Simulation summary

Cu substituting for Al at the coincidence interface of IrAl(110) with O-terminated α-quartz SiO2(0001), substituting on the most open Al site, one solute atom per 1.27 nm², matched at 10:6 surface cells, rotated by 0°, SiO2 strained by 1.4% and -0.6% by DFT-r2SCAN (remark: not checked against measurements; an idealized interface, with no sites tried inside the SiO2; the partner has distorted; the host has moments that may be an artifact) → segregation energy from a substitutional site in bulk IrAl (negative if bound) 0.84 eV
Co substituting for Al at the Σ5 (310)[001] symmetric tilt grain boundary in IrAl with the CsCl structure, Al substitutional site, 1.3 Å off the boundary plane, 1 solute/0.85 nm² by DFT-r2SCAN (remark: not checked against measurements) → segregation energy from a substitutional site in bulk IrAl (negative if bound) -0.09 eV